Relaxed structures from a DFT study of interstitial O near the interface of Al2SiO5 on GaN(0001)

They can include metastable forms and reference structures, such as a clean host or a free molecule. Learned potentials proposed many of the starting structures, and made any amorphous part.

A periodic cell (Al30Ga75H4N75O77Si15), relaxed in r2SCAN:
276
Lattice="11.4785 0 0 -0.4415 11.47 0 0.5053 -0.5656 23.5528" pbc="T T T"
N 3.594 0.922 0.03
N 7.244 8.611 0.047
N 0.472 1.666 0.067
N 2.705 3.957 0.092
N 8.083 5.555 0.076
N 10.287 7.848 0.058
N 1.001 10.129 0.052
N 9.388 10.876 0.074
Ga 8.464 0.726 0.5
Ga 5.39 1.497 0.493
Ga 3.653 7.537 0.538
Ga 7.574 3.739 0.556
Ga 4.516 4.514 0.583
Ga 1.424 5.288 0.634
Ga 9.883 6.009 0.607
Ga 6.706 6.829 0.625
Ga 5.853 9.837 0.561
Ga 2.828 10.551 0.591
Ga 2.249 2.187 0.692
Ga 10.693 3.003 0.657
Ga 0.587 8.327 0.658
Ga 8.945 9.083 0.719
Ga -0.324 11.379 0.718
N 8.476 0.689 2.481
N 5.402 1.447 2.476
N 7.602 3.743 2.52
N 3.624 7.561 2.534
N 5.853 9.882 2.528
N 2.298 2.19 2.616
N 10.695 2.98 2.6
N 4.516 4.498 2.554
N 1.433 5.293 2.584
N 9.832 6.039 2.567
N 6.73 6.812 2.582
N 0.567 8.33 2.591
N 8.954 9.101 2.636
N 2.765 10.617 2.554
N -0.34 11.378 2.636
Ga 6.72 0.188 3.167
Ga 3.651 0.923 3.193
Ga 8.914 2.468 3.173
Ga 5.837 3.228 3.162
Ga 2.757 3.995 3.194
Ga 11.148 4.768 3.214
Ga 8.052 5.528 3.181
Ga 4.953 6.288 3.169
Ga 1.892 7.061 3.23
Ga 10.279 7.816 3.229
Ga 7.162 8.595 3.201
Ga 4.087 9.34 3.175
Ga 1.011 10.114 3.232
Ga 9.356 10.898 3.222
Ga 0.534 1.699 3.25
N 6.724 0.183 5.13
N 8.928 2.464 5.13
N 5.837 3.23 5.122
N 8.052 5.526 5.139
N 4.952 6.291 5.13
N 4.078 9.351 5.14
N 3.636 0.931 5.153
N 0.543 1.696 5.195
N 2.748 3.988 5.153
N 11.149 4.76 5.16
N 1.875 7.062 5.176
N 10.272 7.829 5.176
N 7.161 8.595 5.154
N 0.994 10.122 5.181
N 9.369 10.892 5.168
Ga 11.578 -0.09 5.824
Ga 8.487 0.69 5.789
Ga 5.396 1.455 5.775
Ga 2.317 2.208 5.808
Ga 10.692 2.978 5.783
Ga 7.601 3.738 5.761
Ga 4.515 4.511 5.766
Ga 1.437 5.271 5.792
Ga 9.822 6.036 5.772
Ga 6.713 6.803 5.764
Ga 3.649 7.568 5.791
Ga 0.561 8.342 5.82
Ga 8.928 9.101 5.79
Ga 5.835 9.867 5.785
Ga 2.762 10.619 5.813
N 8.499 0.688 7.739
N 5.383 1.461 7.724
N 10.699 2.978 7.735
N 7.602 3.733 7.715
N 4.505 4.513 7.72
N 1.439 5.275 7.74
N 9.832 6.036 7.714
N 6.706 6.802 7.718
N 3.648 7.566 7.737
N 8.93 9.096 7.743
N 5.83 9.869 7.74
N 11.568 -0.094 7.788
N 2.308 2.203 7.779
N 0.569 8.359 7.773
N 2.752 10.616 7.778
Ga 6.718 0.196 8.339
Ga 8.051 5.535 8.3
Ga 10.273 7.823 8.348
Ga 3.642 0.921 8.408
Ga 0.525 1.696 8.387
Ga 8.937 2.475 8.366
Ga 5.822 3.248 8.354
Ga 2.756 4.005 8.387
Ga 11.154 4.76 8.352
Ga 4.945 6.282 8.393
Ga 1.892 7.061 8.381
Ga 7.158 8.584 8.364
Ga 4.074 9.33 8.421
Ga 9.351 10.868 8.419
Ga 0.993 10.141 8.459
N 8.069 5.548 10.227
N 6.712 0.226 10.262
N 8.948 2.492 10.327
N 5.812 3.265 10.301
N 11.168 4.755 10.308
N 1.894 7.062 10.316
N 10.299 7.809 10.28
N 7.15 8.574 10.312
N 3.635 0.912 10.383
N 0.503 1.691 10.353
N 2.744 4.006 10.357
N 4.935 6.262 10.352
N 4.075 9.303 10.373
N 9.31 10.859 10.4
N 0.978 10.176 10.467
Ga 7.596 3.793 10.841
Ga 9.826 6.04 10.839
Ga 5.402 1.465 10.927
Ga 2.286 2.206 10.883
Ga 1.438 5.306 10.944
Ga 6.714 6.78 10.879
Ga 0.569 8.33 10.917
Ga 5.845 9.888 10.903
Ga 11.488 -0.065 11.041
Ga 8.439 0.715 10.951
Ga 10.699 3.001 10.966
Ga 4.503 4.509 11.04
Ga 8.92 9.019 11.005
Ga 3.638 7.531 11.101
Ga 2.81 10.585 11.111
H 9.102 8.671 12.487
O 5.99 10.371 12.613
O 2.225 2.099 12.747
O 7.562 3.83 12.688
O 9.778 5.667 12.688
O 6.827 6.408 12.666
O 0.877 8.227 12.723
O 8.341 1.091 12.821
O 5.449 1.811 12.786
O 11.086 0.361 12.903
O 11.098 3.146 12.878
O 4.168 4.163 12.91
O 1.195 5.458 12.851
O 3.57 7.095 12.881
O 3.261 10.373 12.883
Al 7.101 2.263 13.399
Al 11.14 4.828 13.442
Al 0.614 1.767 13.522
Al 8.172 5.428 13.492
Al 3.862 2.22 13.595
Al 2.203 6.605 13.802
Al 9.493 0.193 13.872
O 8.149 10.087 13.984
Si 6.453 10.086 14.094
Si 0.549 8.801 14.182
Al 6.341 7.045 14.271
Si 2.856 10.767 14.378
Si 4.306 4.734 14.45
O 1.307 10.192 14.485
O 3.452 0.866 14.611
O 8.112 7.036 14.607
O 5.939 8.654 14.61
O 10.516 8.753 14.622
O 5.581 5.584 14.842
O 8.698 4.487 14.883
Al 8.815 8.629 14.853
O 1.202 7.512 15.039
O 7.086 2.407 15.069
O 4.095 3.227 15.126
O 2.984 5.499 15.1
O 6.493 -0.281 15.171
O 0.78 1.695 15.198
O 11.162 5.229 15.212
O 9.709 0.763 15.451
O 3.553 10.27 15.838
Si 9.731 4.759 16.011
Al 0.087 6.705 16.3
O 8.58 9.273 16.4
Al 1.042 0.774 16.58
Si 6.655 2.446 16.567
Al 5.607 -0.358 16.651
O 5.288 1.534 16.834
Al 3.597 2.421 16.758
O 10.101 3.376 16.819
O 1.802 3.52 16.946
O 9.704 6.133 16.927
Al 9.478 1.392 16.993
Al 2.801 5.076 16.977
O 0.745 10.547 16.967
O 6.612 3.901 17.214
O 11.119 8.236 17.237
O 2.677 0.977 17.276
O 1.409 6.159 17.336
Al 2.653 10.636 17.388
O 7.757 1.606 17.507
Al 0.247 3.25 17.653
O 4.022 3.905 17.742
O 3.798 6.623 17.752
O 6.651 6.786 17.757
Si 8.13 9.72 17.83
O 6.518 10.139 17.773
O 11.293 1.415 17.856
O 9.358 -0.267 18.231
Al 8.391 6.727 18.227
O 2.082 9.082 18.217
Si 0.429 9.43 18.168
O 4.207 10.834 18.213
Al 2.218 7.306 18.473
Al 5.573 4.099 18.594
Si 5.252 6.909 18.551
O 11.471 7.821 18.689
O 8.451 8.442 18.789
O 11.319 4.101 19.113
O 8.814 5.284 19.234
Al 5.423 10.078 19.223
Al 10.713 0.244 19.254
O 4.959 8.318 19.321
O 11.271 10.348 19.293
Al 7.546 1.732 19.372
O 9.182 2.523 19.39
O 6.213 2.83 19.634
Si 9.769 4.074 19.627
O 5.353 5.585 19.569
O 7.09 0.094 19.969
O 2.086 6.929 20.099
O 10.677 0.932 20.931
O 5.345 10.043 21.09
O 1.781 -0.366 21.343
O 7.686 1.993 21.332
O 1.424 2.564 21.306
O 10.126 3.803 21.26
O 2.333 4.72 21.339
O 9.383 7.31 21.296
O 6.367 7.496 21.346
O 8.039 9.859 21.334
O 4.623 2.622 21.412
O 2.932 9.03 21.372
Si 6.255 2.942 21.506
O 6.721 4.483 21.499
Al 5.688 5.873 21.512
O 0.242 6 21.466
Si 2.459 6.342 21.532
O 4.077 6.676 21.532
Al 4.62 8.437 21.506
O 0.243 8.645 21.454
Si 6.757 10.81 21.476
Al 9.443 2.15 21.57
Al 0.463 4.23 21.579
Al 7.934 8.146 21.7
Al 0.838 0.988 21.762
Al 3.058 3.195 21.797
Si 10.872 7.31 21.846
Si 1.53 9.587 21.831
H 4.043 0.352 22.562
H 8.545 5.001 22.608
H 9.899 10.233 22.608
N 7.187 -0.336 23.252
N 6.324 2.693 23.415
N 2.322 6.517 23.383
N 9.469 1.94 23.451
N 11.696 4.165 23.517
N 5.488 5.712 23.536
N 4.64 8.738 23.491

A periodic cell (Al30Ga75H4N75O77Si15), relaxed in r2SCAN:
276
Lattice="11.4785 0 0 -0.4415 11.47 0 0.5053 -0.5656 23.5528" pbc="T T T"
N 3.594 0.953 0.038
N 10.294 7.874 0.022
N 1.017 10.162 0.035
N 0.484 1.69 0.06
N 2.718 3.989 0.086
N 8.093 5.584 0.059
N 9.399 10.912 0.072
Ga 8.46 0.751 0.489
Ga 5.385 1.533 0.511
Ga 7.584 3.773 0.547
Ga 3.66 7.556 0.54
Ga 5.887 9.847 0.526
Ga 10.697 3.028 0.647
Ga 4.532 4.556 0.574
Ga 1.434 5.319 0.627
Ga 9.89 6.04 0.591
Ga 6.731 6.903 0.569
Ga 0.59 8.354 0.636
Ga 2.836 10.581 0.601
Ga 2.255 2.221 0.694
Ga 8.916 9.105 0.653
Ga -0.319 11.401 0.712
N 8.477 0.712 2.475
N 5.401 1.473 2.488
N 7.606 3.764 2.513
N 4.522 4.522 2.548
N 3.626 7.58 2.533
N 5.857 9.902 2.515
N 2.301 2.215 2.619
N 10.698 3 2.592
N 1.437 5.314 2.579
N 9.838 6.06 2.554
N 6.737 6.837 2.553
N 0.572 8.351 2.574
N 8.957 9.12 2.599
N 2.768 10.638 2.56
N -0.334 11.398 2.631
Ga 6.721 0.203 3.159
Ga 3.652 0.945 3.2
Ga 0.536 1.719 3.246
Ga 8.916 2.488 3.168
Ga 5.843 3.253 3.163
Ga 2.763 4.02 3.192
Ga 11.149 4.789 3.208
Ga 8.053 5.555 3.163
Ga 4.967 6.313 3.157
Ga 1.893 7.083 3.226
Ga 10.277 7.841 3.207
Ga 7.17 8.616 3.18
Ga 4.098 9.359 3.169
Ga 1.013 10.13 3.228
Ga 9.355 10.91 3.202
N 6.724 0.194 5.128
N 8.928 2.476 5.129
N 5.839 3.243 5.127
N 8.053 5.539 5.131
N 4.955 6.304 5.125
N 7.164 8.606 5.145
N 4.08 9.362 5.141
N 3.637 0.943 5.161
N 0.544 1.709 5.194
N 2.75 4.003 5.155
N 11.148 4.773 5.159
N 1.874 7.076 5.177
N 10.273 7.842 5.163
N 0.995 10.13 5.18
N 9.369 10.903 5.157
Ga 11.578 -0.081 5.816
Ga 8.485 0.7 5.783
Ga 5.4 1.464 5.778
Ga 2.317 2.221 5.806
Ga 10.69 2.989 5.782
Ga 7.604 3.752 5.76
Ga 4.518 4.526 5.767
Ga 1.437 5.285 5.79
Ga 9.82 6.052 5.767
Ga 6.715 6.814 5.759
Ga 3.651 7.579 5.79
Ga 0.556 8.352 5.821
Ga 8.929 9.111 5.779
Ga 5.839 9.876 5.783
Ga 2.762 10.626 5.814
N 8.491 0.69 7.739
N 5.386 1.46 7.734
N 10.695 2.979 7.74
N 7.602 3.736 7.72
N 4.505 4.518 7.726
N 1.436 5.282 7.744
N 9.827 6.044 7.718
N 6.704 6.8 7.718
N 3.645 7.566 7.745
N 8.931 9.101 7.737
N 5.832 9.869 7.746
N 11.571 -0.094 7.784
N 2.307 2.207 7.781
N 0.561 8.36 7.782
N 2.75 10.615 7.785
Ga 11.15 4.765 8.349
Ga 8.048 5.536 8.308
Ga 6.719 0.191 8.357
Ga 3.64 0.921 8.406
Ga 0.524 1.695 8.385
Ga 8.932 2.471 8.37
Ga 5.822 3.25 8.355
Ga 2.754 4.008 8.384
Ga 4.946 6.287 8.404
Ga 1.886 7.067 8.389
Ga 10.263 7.831 8.363
Ga 7.163 8.579 8.36
Ga 4.075 9.33 8.424
Ga 9.351 10.874 8.408
Ga 0.99 10.139 8.466
N 8.064 5.535 10.242
N 6.708 0.208 10.298
N 8.938 2.475 10.342
N 5.807 3.257 10.307
N 11.163 4.752 10.307
N 1.881 7.066 10.331
N 10.275 7.814 10.308
N 7.159 8.555 10.303
N 3.633 0.906 10.385
N 0.502 1.679 10.356
N 2.738 4.001 10.358
N 4.933 6.26 10.377
N 4.076 9.295 10.383
N 9.313 10.867 10.377
N 0.978 10.164 10.491
Ga 9.822 6.034 10.849
Ga 5.396 1.462 10.928
Ga 2.282 2.2 10.882
Ga 7.59 3.78 10.851
Ga 1.433 5.302 10.942
Ga 6.718 6.774 10.903
Ga 0.549 8.323 10.948
Ga 5.851 9.859 10.908
Ga 11.481 -0.078 11.048
Ga 8.447 0.695 10.976
Ga 10.695 2.992 10.952
Ga 4.495 4.499 11.041
Ga 8.907 9.042 11.022
Ga 3.626 7.527 11.118
Ga 2.815 10.58 11.115
H 9.082 8.923 12.54
O 6.188 10.132 12.636
O 2.225 2.061 12.746
O 7.56 3.788 12.703
O 9.795 5.655 12.7
O 6.862 6.41 12.7
O 5.452 1.772 12.8
O 1.203 5.433 12.847
O 0.745 8.171 12.774
O 11.075 0.314 12.93
O 8.347 0.993 12.875
O 11.099 3.114 12.856
O 4.157 4.136 12.912
O 3.514 7.122 12.905
O 3.325 10.372 12.886
Al 7.112 2.208 13.412
Al 11.156 4.787 13.437
Al 0.604 1.739 13.505
Al 8.194 5.394 13.503
Al 3.856 2.184 13.604
Al 2.162 6.595 13.827
Al 9.502 0.096 13.947
Si 0.476 8.786 14.229
Si 6.439 9.985 14.182
Al 6.36 7.001 14.325
O 8.127 10.015 14.337
Si 4.288 4.706 14.45
O 1.309 10.156 14.44
Si 2.856 10.736 14.373
O 3.435 0.834 14.628
O 8.125 6.987 14.681
O 8.792 4.408 14.836
O 5.575 5.535 14.842
O 5.909 8.581 14.763
O 10.469 8.855 14.754
O 6.357 -0.302 15.111
O 7.114 2.352 15.084
O 4.074 3.201 15.136
O 2.973 5.482 15.106
O 1.131 7.491 15.095
Al 8.81 8.54 15.139
O 0.77 1.703 15.185
O 11.287 5.099 15.215
O 9.77 0.672 15.528
O 3.507 10.223 15.852
Si 9.823 4.677 15.964
Al 0.136 6.608 16.402
Al 0.986 0.73 16.533
Al 5.565 -0.365 16.645
Si 6.64 2.426 16.57
O 5.269 1.512 16.841
Al 3.561 2.394 16.774
O 10.13 3.299 16.816
O 9.825 6.065 16.825
O 8.633 8.788 16.868
O 0.684 10.48 16.882
Al 9.484 1.441 17.002
O 1.819 3.494 16.953
Al 2.84 5.048 16.985
O 6.583 3.89 17.183
O 2.617 0.926 17.264
O 1.526 6.198 17.423
Al 2.63 10.614 17.386
O 7.761 1.607 17.513
O 11.116 8.092 17.462
Al 0.278 3.189 17.676
O 3.977 6.593 17.65
O 6.487 10.192 17.714
O 4.017 3.869 17.775
O 6.858 6.844 17.769
O 11.298 1.353 17.877
Si 0.389 9.428 18.083
Si 8.036 9.712 18.051
Al 8.663 6.91 18.233
O 1.996 9.03 18.223
O 4.162 10.817 18.218
O 9.329 -0.312 18.292
Si 5.428 6.929 18.49
Al 2.53 7.32 18.462
Al 5.586 4.108 18.589
O 10.432 7.577 18.705
O 11.343 4.087 19.093
O 8.876 5.33 19.191
O 4.947 8.331 19.187
Al 5.408 10.09 19.222
Al 10.713 0.184 19.281
O 8.047 8.623 19.277
O 11.216 10.223 19.265
Al 7.545 1.75 19.373
O 9.18 2.551 19.394
O 5.432 5.619 19.525
O 6.221 2.85 19.633
Si 9.79 4.107 19.61
O 7.033 0.115 19.935
O 2.116 6.966 20.048
O 10.7 0.941 20.913
O 5.401 10.023 21.082
O 10.15 3.827 21.244
O 9.429 7.357 21.223
Al 7.97 8.301 21.234
O 1.768 -0.347 21.291
O 7.687 1.977 21.327
O 1.441 2.587 21.301
O 2.359 4.74 21.308
O 6.368 7.552 21.298
O 2.971 9.086 21.347
O 4.631 2.617 21.408
O 0.303 6.034 21.448
O 0.291 8.662 21.432
O 8.124 10.066 21.404
Al 9.456 2.171 21.549
Si 6.258 2.958 21.513
O 6.722 4.499 21.489
Al 5.719 5.919 21.489
Si 2.459 6.366 21.497
O 4.087 6.703 21.5
Si 6.758 10.895 21.489
Al 0.485 4.252 21.575
Al 4.641 8.459 21.571
Al 0.855 1.014 21.76
Al 3.076 3.22 21.794
Si 10.9 7.339 21.812
Si 1.558 9.618 21.815
H 4.052 0.389 22.57
H 8.562 5.03 22.591
H 9.887 10.285 22.606
N 7.16 -0.288 23.267
N 9.477 1.966 23.433
N 6.332 2.722 23.411
N 2.335 6.545 23.363
N 11.708 4.191 23.507
N 5.501 5.75 23.516
N 7.752 8.09 23.494
N 4.642 8.763 23.506

A periodic cell (Al30Ga75H4N75O77Si15), relaxed in r2SCAN:
276
Lattice="11.4785 0 0 -0.4415 11.47 0 0.5053 -0.5656 23.5528" pbc="T T T"
N 3.6 0.932 0.063
N 0.46 1.661 0.063
N 2.698 3.951 0.092
N 8.076 5.549 0.076
N 7.213 8.612 0.067
N 1.035 10.185 0.055
N 9.363 10.879 0.117
Ga 8.438 0.71 0.531
Ga 5.39 1.505 0.508
Ga 3.634 7.534 0.536
Ga 7.576 3.732 0.555
Ga 4.511 4.506 0.576
Ga 1.41 5.286 0.613
Ga 9.88 5.999 0.596
Ga 6.693 6.82 0.628
Ga 0.569 8.356 0.578
Ga 5.83 9.837 0.578
Ga 2.844 10.568 0.649
Ga 2.24 2.186 0.702
Ga 10.68 2.99 0.665
Ga 8.931 9.077 0.703
Ga -0.346 11.386 0.74
N 8.461 0.684 2.504
N 5.397 1.45 2.49
N 7.599 3.741 2.522
N 4.51 4.496 2.549
N 3.612 7.561 2.528
N 0.553 8.339 2.534
N 5.84 9.881 2.539
N 2.288 2.192 2.625
N 10.687 2.976 2.606
N 1.424 5.296 2.568
N 9.828 6.044 2.552
N 6.719 6.807 2.583
N 8.948 9.092 2.623
N 2.764 10.62 2.589
N -0.348 11.38 2.651
Ga 6.707 0.187 3.186
Ga 3.645 0.933 3.212
Ga 8.906 2.466 3.185
Ga 5.834 3.232 3.17
Ga 2.748 4.001 3.192
Ga 11.142 4.768 3.209
Ga 8.048 5.528 3.179
Ga 4.941 6.285 3.17
Ga 1.871 7.068 3.21
Ga 10.278 7.818 3.219
Ga 7.157 8.591 3.2
Ga 4.08 9.333 3.195
Ga 0.999 10.108 3.233
Ga 9.346 10.89 3.228
Ga 0.527 1.701 3.265
N 6.717 0.182 5.143
N 8.923 2.463 5.139
N 5.833 3.232 5.127
N 8.05 5.526 5.137
N 4.945 6.29 5.128
N 3.63 0.934 5.167
N 0.537 1.694 5.207
N 2.741 3.991 5.151
N 11.142 4.76 5.155
N 1.864 7.066 5.162
N 10.271 7.829 5.167
N 7.158 8.594 5.154
N 4.072 9.348 5.152
N 0.987 10.117 5.181
N 9.363 10.887 5.173
Ga 11.573 -0.094 5.833
Ga 8.483 0.688 5.798
Ga 5.392 1.457 5.786
Ga 2.31 2.213 5.817
Ga 10.686 2.979 5.791
Ga 7.598 3.739 5.769
Ga 4.509 4.511 5.772
Ga 1.43 5.275 5.789
Ga 9.819 6.039 5.774
Ga 6.708 6.8 5.764
Ga 3.638 7.564 5.794
Ga 0.555 8.34 5.827
Ga 8.926 9.096 5.795
Ga 5.831 9.864 5.794
Ga 2.753 10.618 5.821
N 8.497 0.686 7.747
N 5.381 1.463 7.731
N 10.695 2.978 7.741
N 7.6 3.734 7.722
N 4.501 4.512 7.723
N 1.434 5.276 7.738
N 9.831 6.039 7.717
N 6.703 6.797 7.715
N 3.642 7.561 7.739
N 8.931 9.092 7.748
N 5.827 9.868 7.745
N 11.566 -0.098 7.798
N 2.304 2.205 7.784
N 0.567 8.357 7.78
N 2.746 10.614 7.786
Ga 6.716 0.196 8.347
Ga 8.051 5.536 8.307
Ga 3.639 0.922 8.411
Ga 0.521 1.696 8.397
Ga 8.935 2.474 8.377
Ga 5.82 3.25 8.363
Ga 2.751 4.007 8.393
Ga 11.152 4.761 8.359
Ga 4.943 6.282 8.399
Ga 1.888 7.057 8.392
Ga 10.274 7.824 8.366
Ga 7.155 8.579 8.362
Ga 4.07 9.325 8.424
Ga 9.348 10.866 8.429
Ga 0.989 10.136 8.477
N 8.073 5.55 10.233
N 6.71 0.227 10.269
N 8.946 2.489 10.337
N 5.812 3.267 10.308
N 11.168 4.755 10.31
N 1.897 7.053 10.324
N 10.306 7.814 10.302
N 7.144 8.568 10.3
N 3.636 0.915 10.38
N 0.5 1.691 10.361
N 2.741 4.007 10.361
N 4.938 6.261 10.358
N 4.071 9.297 10.375
N 9.307 10.855 10.409
N 0.978 10.168 10.495
Ga 7.597 3.796 10.849
Ga 5.401 1.467 10.934
Ga 2.286 2.206 10.885
Ga 9.83 6.041 10.855
Ga 6.716 6.78 10.889
Ga 0.581 8.319 10.949
Ga 5.844 9.883 10.897
Ga 8.437 0.712 10.969
Ga 10.696 3.006 10.979
Ga 4.5 4.509 11.046
Ga 1.434 5.3 10.964
Ga 8.907 9.017 11.013
Ga 11.484 -0.065 11.056
Ga 3.64 7.524 11.115
Ga 2.818 10.59 11.113
H 9.019 8.655 12.492
O 6.038 10.344 12.603
O 2.232 2.101 12.746
O 7.571 3.837 12.696
O 9.793 5.68 12.701
O 6.839 6.414 12.677
O 8.348 1.09 12.838
O 5.452 1.82 12.791
O 0.947 8.157 12.76
O 11.083 0.378 12.908
O 11.097 3.16 12.885
O 4.165 4.169 12.914
O 1.193 5.449 12.866
O 3.568 7.085 12.894
O 3.342 10.434 12.869
Al 7.107 2.268 13.403
Al 0.615 1.782 13.513
Al 11.141 4.837 13.487
Al 8.189 5.436 13.502
Al 3.866 2.246 13.603
Al 2.152 6.662 13.795
Al 9.503 0.191 13.899
O 8.147 10.096 14.025
Si 6.46 10.082 14.099
Si 0.554 8.825 14.183
Al 6.354 7.051 14.284
Si 4.283 4.769 14.448
O 1.342 10.215 14.383
Si 2.886 10.794 14.358
O 10.498 8.898 14.488
O 3.458 0.892 14.629
O 8.13 7.044 14.616
O 5.94 8.657 14.63
O 5.568 5.603 14.847
O 8.745 4.486 14.876
Al 8.84 8.639 14.865
O 7.086 2.418 15.07
O 4.085 3.257 15.135
O 2.959 5.526 15.101
O 1.159 7.553 15.093
O 6.482 -0.271 15.156
O 0.784 1.724 15.187
O 11.193 5.252 15.261
O 9.721 0.759 15.482
O 3.561 10.271 15.82
Si 9.761 4.76 16.023
Al 0.093 6.761 16.445
O 8.638 9.234 16.438
Al 1.049 0.772 16.541
Al 5.616 -0.368 16.642
Si 6.643 2.433 16.564
O 5.274 1.523 16.827
Al 3.586 2.412 16.752
O 10.112 3.361 16.822
O 0.792 10.521 16.799
O 1.808 3.506 16.93
Al 9.479 1.409 17.019
Al 2.797 5.057 16.966
O 9.701 6.113 16.958
O 6.605 3.883 17.221
O 2.667 0.961 17.288
O 1.462 6.173 17.415
O 11.159 8.146 17.438
Al 2.663 10.627 17.367
O 7.734 1.566 17.493
Al 0.261 3.214 17.642
O 3.891 6.608 17.701
O 11.314 1.376 17.837
O 4.01 3.888 17.763
O 6.715 6.768 17.762
O 6.536 10.106 17.77
Si 8.154 9.684 17.856
Si 0.416 9.428 17.959
O 2.044 9.044 18.197
O 4.212 10.803 18.198
O 9.354 -0.297 18.274
Al 8.442 6.697 18.255
Si 5.317 6.895 18.537
Al 2.398 7.309 18.461
Al 5.568 4.076 18.599
O 8.461 8.417 18.839
O 11.335 4.02 19.124
Al 10.752 0.189 19.236
O 8.844 5.215 19.235
Al 5.432 10.063 19.213
O 11.35 10.317 19.15
O 9.2 2.439 19.324
O 4.95 8.302 19.288
Al 7.549 1.692 19.358
O 6.235 2.816 19.64
Si 9.78 3.987 19.619
O 5.381 5.577 19.567
O 7.058 0.067 19.966
O 2.069 6.847 20.046
O 10.735 0.864 20.926
O 11.537 8.218 20.878
O 5.299 10.038 21.09
O 10.108 3.677 21.25
O 7.699 1.959 21.321
O 1.427 2.581 21.295
O 11.532 5.833 21.35
O 9.155 7.093 21.342
O 2.851 8.966 21.341
O 8.003 9.843 21.347
O 2.149 -0.11 21.378
O 4.634 2.655 21.405
O 2.318 4.723 21.363
O 6.3 7.518 21.36
Si 6.273 2.939 21.495
O 6.738 4.481 21.502
Al 5.691 5.864 21.504
Si 2.485 6.339 21.497
O 4.078 6.675 21.509
Al 4.59 8.438 21.523
O 11.487 9.505 21.538
Si 6.721 10.799 21.484
Al 9.454 2.053 21.592
Al 0.443 4.152 21.559
Al 7.86 8.14 21.727
Al 0.893 1.004 21.752
Al 3.063 3.2 21.795
Si 10.682 7.099 21.758
Si 1.633 9.825 21.854
H 4.027 0.361 22.597
H 8.526 4.998 22.608
H 9.922 10.239 22.653
N 7.163 -0.345 23.261
N 2.293 6.522 23.341
N 6.33 2.69 23.409
N 9.459 1.908 23.469
N 11.683 4.147 23.513
N 5.471 5.71 23.527
N 10.776 7.292 23.51
N 4.611 8.742 23.494
